{"compound": "BaMnO2", "space_group": "Cmcm, No. 63", "system": "at the lattice parameters of BaCuO2", "method": "PBEsol+DMFT", "computed band gap [eV]": 1.1}
{"compound": "HgZn3S4", "space_group": "P3m1, No. 156", "method": "DFT (LDA)", "computed band gap [eV]": 0.8}
{"compound": "BaReN3", "space_group": "Cmcm, No. 63", "system": "at the lattice parameters of BaMnN3", "method": "HISS+SOC", "computed band gap [eV]": 0.0}
{"compound": "LiAgS", "space_group": "F-43m, No. 216", "method": "DFT (r2SCAN)", "computed band gap [eV]": 1.0}
{"compound": "potassium aurate", "space_group": "Cmcm, No. 63", "system": "biaxially strained by -0.75% in the (001) plane", "method": "DSH", "computed band gap [eV]": 5.2}
{"compound": "Ta3MoGa2C2", "space_group": "P3m1, No. 156", "method": "SOGGA", "computed band gap [eV]": 0.0}
{"compound": "In2Ga4AlAsSb6", "space_group": "Cm, No. 8", "method": "HISS", "computed band gap [eV]": 1.1}
{"compound": "HgTlCl", "space_group": "P4/nmm, No. 129", "method": "DFT (LDA)", "computed band gap [eV]": 0.0}
{"compound": "MnCu", "space_group": "P4/mmm, No. 123", "method": "HISS", "computed band gap [eV]": 0.0}
{"compound": "TaNb", "space_group": "Fd-3m, No. 227", "method": "hybrid DFT (HSE06)", "computed band gap [eV]": 0.0}
{"compound": "KZn4P2As", "space_group": "P4/mmm, No. 123", "method": "hybrid DFT (HSE06)", "computed band gap [eV]": 1.0}
{"compound": "MgHg3S2Te2", "space_group": "R3m, No. 160", "system": "+2% biaxial strain parallel to (0001), zero out-of-plane strain", "method": "rSCAN", "computed band gap [eV]": 0.0}
{"compound": "NaKInGaF6", "space_group": "F-43m", "system": "+4.5% shear strain between [001] and [110]", "method": "hybrid DFT (HSE06)", "computed band gap [eV]": 5.1}
{"compound": "lanthanum orthoantimonate", "space_group": "I41/a, No. 88", "method": "hybrid DFT (HSE06)", "computed band gap [eV]": 4.6}
{"compound": "SrMgTi2N4", "space_group": "P4mm, No. 99", "method": "WC", "computed band gap [eV]": 0.8}
{"compound": "MgZn2S2Se", "space_group": "I-4m2, No. 119", "method": "r2SCAN+D3(BJ)", "computed band gap [eV]": 2.6}
{"compound": "MgCdSe2", "space_group": "I-42d", "method": "DFT (r2SCAN)", "computed band gap [eV]": 2.1}
{"compound": "TaFeRh2", "space_group": "P4/mmm", "method": "hybrid DFT (HSE06)", "computed band gap [eV]": 0.0}
{"compound": "Ti4InO2S", "space_group": "P-6m2", "system": "on the lattice of Ti4InN2S", "method": "hybrid DFT (HSE06)", "computed band gap [eV]": 0.0}
{"compound": "CuTiSn", "space_group": "P63mc, No. 186", "method": "HISS", "computed band gap [eV]": 0.0}
{"compound": "Ti2Ni3Pd3", "space_group": "C222, No. 21", "method": "WC", "computed band gap [eV]": 0.0}
{"compound": "Pt8NiPd", "space_group": "P4/m, No. 83", "system": "biaxially strained by +1.6% in the (001) plane", "method": "hybrid DFT (HSE06)", "computed band gap [eV]": 0.0}
{"compound": "MgZn3S2Se2", "space_group": "R3m, No. 160", "method": "GW (G0W0 from HSE06)", "computed band gap [eV]": 3.2}
{"compound": "BaAl2SiSn", "space_group": "P3m1, No. 156", "method": "hybrid DFT (HSE06)", "computed band gap [eV]": 0.0}
{"compound": "Sc3InN4", "space_group": "I4/mmm, No. 139", "system": "pressurized to 1.5 GPa", "method": "DFT (PBEsol)", "computed band gap [eV]": 0.5}
{"compound": "Rb2Ca2SbBi", "space_group": "P4mm", "system": "on the lattice of K2Ca2SbBi", "method": "hybrid DFT (HSE06)", "computed band gap [eV]": 2.0}
{"compound": "BaCu2P4", "space_group": "I4/mmm, No. 139", "method": "hybrid DFT (HSE06)", "computed band gap [eV]": 0.0}
{"compound": "CdHg4Se3Te2", "space_group": "Imm2, No. 44", "system": "biaxially strained by +1.6% in the (001) plane", "method": "DFT (LDA)", "computed band gap [eV]": 0.0}
{"compound": "Al4AsSb3", "space_group": "P-4m2, No. 115", "method": "RS-DDH", "computed band gap [eV]": 1.4}
{"compound": "Rb2AgRhF6", "space_group": "Fm-3m", "method": "B1WC", "computed band gap [eV]": 3.4}
{"compound": "MgBeZnSe3", "space_group": "P3m1, No. 156", "system": "[1-100]–[0001] shear strain: +2.4%", "method": "DFT (r2SCAN)", "computed band gap [eV]": 2.7}
{"compound": "KRhSe2", "space_group": "R3m, No. 160", "system": "biaxially strained by +3% in the (0001) plane", "method": "PBEsol+SOC", "computed band gap [eV]": 0.6}